Computed values

Formula & Symmetry & Functional & Result \\
\hline
triclinic Br5 Hg5 Sb2 & P$\bar{1}$, #2 & r2SCAN+rVV10 & Bader volume averaged over Hg sites 29.2 Å³; Bader volume averaged over Sb sites 25.4 Å³; Bader volume averaged over Br sites 32.9 Å³ \\
Cs2RbRh3F12 & R-3m & r²SCAN & m$_{e}$* 4.70 m0 \\
monoclinic Al2 S2 Se2 Zn1 & C2, #5 & r²SCAN & hole effective mass along the a axis 0.44 m0; m$_{h}$* (∥ b) 3.9 m0; hole effective mass m$_{h}$* normal to the (001) plane 8.6 m0 \\
Ba2LaMoO6 & C2/m & r2SCAN+U & Weiss temperature θ$_{W}$ -42 K \\
UCoGe & P63/mmc & r²SCAN & EFG V$_{zz}$ (Co) 9.09 ×10²¹ V/m²; electric field gradient asymmetry η at the cobalt nucleus 0.00; absolute value of the nuclear quadrupole coupling constant of cobalt 92.3 MHz; highest nuclear quadrupole resonance frequency of cobalt 19.8 MHz; EFG V$_{zz}$ (Ge) 4.61 ×10²¹ V/m²; electric field gradient asymmetry η at the germanium nucleus 0.00 \\
tetragonal Y1 Zr8 & I4/mmm, #139 & r²SCAN & Y 4d orbital occupancy per atom 2.3; mean energy of the filled yttrium 4d states measured from the Fermi level -1.37 eV; Zr 4d orbital occupancy per atom 3.1; mean energy of the filled zirconium 4d states measured from the Fermi level -1.37 eV \\
trigonal Nb2 Ta7 & P$\bar{3}$m1, #164 & r²SCAN & average volume per atom 18.1 Å^3/atom \\
cubic O8 Pa3 Pu1 & Pm$\bar{3}$m, #221 & r2SCAN+U & electronic density of states at the Fermi level N(E$_{F}$) 0.38 per eV per atom \\
tetragonal Hf1 Nb1 Ru2 & P4/mmm, #123 & r²SCAN & real part of the dielectric constant at a wavelength of 633 nm 13; ε″(633 nm) 23 \\
tetragonal In4 Sn1 Sr2 Zn3 & P$\bar{4}$m2, #115 & r²SCAN & Zn 3d orbital occupancy per atom 10; mean energy of the filled zinc 3d states measured from the Fermi level -7.57 eV; In 5s orbital occupancy per atom 1.4; mean energy of the filled indium 5s states measured from the Fermi level -5.68 eV; In 5p orbital occupancy per atom 2.8; mean energy of the filled indium 5p states measured from the Fermi level -2.64 eV \\
MgIn2O4 & Imma & r²SCAN & E$_{g}$ (r2SCAN, no SOC) 2.01 eV \\
tetragonal B2 Co5 Nb2 Zn1 & P4/mbm, #127 & r²SCAN & electronic density of states at the Fermi level N(E$_{F}$) 0.58 per eV per atom \\